Computed values

HSE06 run on Pb₅S₂SeTe₂ [I4mm], biaxial ε∥ = +3%, (110) plane finished: theoretical energy gap = 1.1 eV
PBEsol+D3(BJ) run on rubidium calcium hydride [Pm-3m], biaxial ε∥ = +2.4%, (001) plane finished: theoretical energy gap = 3.0 eV
r2SCAN+D3(BJ) run on CNH6F [R3m] finished: theoretical energy gap = 6.8 eV
HISS run on V₂Se₅ [Pmmn] finished: theoretical energy gap = 1.3 eV
LDA run on tungsten hexachloride [R-3] finished: theoretical energy gap = 1.7 eV
LAK run on AgC2N3 [Cmcm], +2% uniaxial strain along [001], other dimensions held finished: theoretical energy gap = 3.3 eV
GLLB-SC run on Bi₄SnS₇ [Cm] finished: theoretical energy gap = 1.0 eV
LC-ωPBE run on Nb₂Ba₄O₉ [P6₃/m] finished: theoretical energy gap = 10.7 eV
HSE06 run on SnCdPbS₃ [P3m1] finished: theoretical energy gap = 0.9 eV
PBEsol run on WTa₃O₈ [I4/mmm] finished: theoretical energy gap = 0.0 eV
DD-PBE0 run on TiCaSeO₆ [P312], fixed CaGeSeO₆ cell finished: theoretical energy gap = 4.6 eV
HSE06 run on Ba2SrMoO6 [Fm-3m] finished: theoretical energy gap = 3.5 eV